Calculated properties

Formula & Case & Functional & Remark & Calculated electronic gap of the cell at k = 0 before the gas molecule enters [eV] & Calculated Γ–Γ gap of the periodic cell at the reactant-complex geometry [eV] & Calculated E$_{LUMO}$ − E$_{HOMO}$ at Γ for the TS cell [eV] & Calculated Γ-point band gap of the product supercell [eV] \\
\hline
amorphous Si$_{40}$C$_{44}$H$_{60}$ (SiC:H, [H] = 42 at.%) & reaction Si-H + H2O → Si-OH + H2 of one molecule with one Si-H bond, evaluated at one typical 1.48 Å bond, with the attacked Si centre forming one Si–H bond (1.48 Å) and three Si–C bonds (1.92, 1.93, 2.03 Å), and the displaced H linked to 1 Si & PBE0-D3(BJ) on r2SCAN+rVV10 geometries & the glass is a bond-switching model & 4.47 & 4.48 & 4.41 & 4.47 \\